Calculated properties

Zr substituting for S in free-standing monolayer 2H-MoS2 by r²SCAN+rVV10 (remark: a lower bound, as the guest's own compounds aren't counted; not checked against measurements) => neutral defect formation energy under Mo-rich conditions, with μ_Zr referenced to hcp Zr 0.81 eV, neutral defect formation energy under S-rich conditions, with μ_Zr referenced to hcp Zr 2.19 eV
amorphous In-Zn oxide (In:Zn = 2:1), 10 O atoms (those within 4 Å of the defect) at an O vacancy (charge +2; the missing O was bonded to 3 In and 1 Zn; nearest metals In at 2.3 Å, In at 2.3 Å, In at 2.6 Å, Zn at 2.7 Å and In at 3.3 Å) by r2SCAN (remark: not checked against measurements; a learned potential made the glass; includes a lasting rearrangement of the glass; without the cell's charged background, about 0.2 eV higher per unit of positive charge) => site-averaged initial-state O 1s CLBE shift relative to the same sites without the defect 0.19 eV
IGZO (P2/m), lithium-fluorine pair (Li_Zn–F_i), Ga and Zn ordered in rows, charge +1, spin 3/2, about C1 symmetry, nucleus: O with 1 Ga at 1.89 Å and 2 Zn at 2.00 to 2.02 Å, 5.77 Å from the atom with the most spin by HSE06 => isotropic hyperfine interaction with the oxygen-17 nucleus -20.0 MHz, anisotropic ¹⁷O hyperfine coupling constant b (A∥ = a + 2b) -26.2 MHz, oxygen-17 quadrupole coupling constant (QCC) -6.72 MHz, quadrupole asymmetry parameter 0.21, local spin population from Voronoi analysis 0.476 electrons, spin-up minus spin-down s occupation in the atom's PAW sphere 0.011 electrons
gas-phase proton-transfer reaction PtF5I + HI → PtF4I2 + HF by PBE0-D3(BJ)//ωB97X-D3(BJ) (remark: the same calculation in ωB97M-V missed its lab check on activation energies; a lower saddle may exist; one step's saddle wasn't found in DFT; strong spin-orbit coupling is left out) => relative enthalpy of the triplet transition state for step 2 of 2 at 298 K (separated reactants = 0) -139.1 kJ mol⁻¹
C-doped InAlP2 (P-4m2, 6.25% of In sites substituted, 6.8×10²⁰ cm⁻³), chemically ordered alloy, supercell of neutral dopants, lattice constants from undoped r2SCAN, m dopant site, SOC not included by r2SCAN (remark: not checked against measurements; another form is close in energy, and other methods may prefer it; other states lie between the host-like edges) => calculated ΔEg on doping (host-like band edges) 0.053 eV
manganese occupying aluminum sites at a Σ7 (321)/[-111] symmetrical tilt boundary in NiAl with the CsCl structure, segregant areal density 3.26 nm^-2 by PBEsol + Landauer transport (remark: the same calculation in r2SCAN missed its lab check on pure metals' clean boundaries; the functionals differ widely on the added resistance; what a magnetic solute adds depends strongly on the functional; may not be converged) => specific resistance of the spin-up channel 1.24 fΩ m², spin-down specific resistance 1.97 fΩ m²
the reaction MoO2Cl2* + Si* → MoO2Cl* + SiCl* on Si-terminated Mo3Si(110) precovered with 8.9 Si per nm², 1.35 nm² cell by RPBE//rev-vdW-DF2 (remark: an adsorbed state may be short-lived; the surface itself rearranges; the layer rearranges into a higher form than its reference, and a lower one may exist; a lower path, on which other bonds change too, may exist; further bonds break past the saddle) => activation barrier from reactants adsorbed at infinite separation 0.85 eV
wurtzite aluminum nitride (P63mc), phosphorus at the nitrogen position (P_N), total spin moment of 0 μB in the +2 charge state and 1 μB in the +1 charge state, with a metastable structure in the +2 charge state by HSE06 (remark: a lower electronic state was found; one vibration describes it poorly; such barriers missed their lab check, and real ones can be far lower) => Eb,n (classical, CC diagram, q = +2 before capture) 1.87 eV, classical h⁺ capture barrier (CCD curve crossing, q_initial = +1) 0.29 eV